Simulation summary

TiN(111), with a full layer of NH in the places of the next N versus amorphous HfO2 with 6.7 OH per nm², initial uptake of tetrakis(dimethylamido)hafnium after the inhibitor butanethiol (100 Pa; a full layer wherever it stays), precursor at 10 Pa by transition-state theory on optB88-vdW//r2SCAN+rVV10 (no better than guessing on published processes) (remark: r2SCAN+rVV10 missed its lab check on sticking probabilities; first steps on ideal surfaces, not a film's selectivity; one patch of a glass that a learned potential made; the limits are for a further step that takes 1 s or no time; this approach missed its lab check on selectivity; uptake on HfO2 may be too low) => lower limit of log10 of the uptake rate on NH-covered TiN over that on HfO2 (150 °C) -6.5, lower limit of log10 of the uptake rate on NH-covered TiN over that on HfO2 (250 °C) -6.9, lower limit of log10 of the uptake rate on NH-covered TiN over that on HfO2 (350 °C) -7.2, upper limit of log10 of the uptake rate on NH-covered TiN over that on HfO2 (150 °C) -3.1, upper limit of log10 of the uptake rate on NH-covered TiN over that on HfO2 (250 °C) -2.1, upper limit of log10 of the uptake rate on NH-covered TiN over that on HfO2 (350 °C) -1.3